Calculated properties

Within r2SCAN with semicore states, a Zn atom (bonded to 4 O at 1.87 to 2.04 Å) in low-density non-crystalline InGaZnO4 (mass density 5.53 g/cm³) (pristine, quenched model 3) (remark: such values missed their lab check; a learned potential made the glass) is found to have a ⁶⁷Zn quadrupole coupling C_Q (eQV_zz/h) of 29.4 MHz.